Simulation summary

| Formula | Space group | Case | Theory | Theoretical electronic band gap [eV] |
|---|---|---|---|---|
| cubic YGa3 | Pm-3m, no. 221 | under biaxial strain of -1% in the (001) plane | r²SCAN | 0.00 |
| monoclinic RhCuO3 | C2/m, no. 12 | lattice parameters set to CoCuO3 values | HSE | 0.00 |
| cubic KMnCl3 | Pm-3m, no. 221 | under 1 GPa | SCAN | 3.74 |
| orthorhombic YOCl | Pmmn, no. 59 | - | MN15 | 7.89 |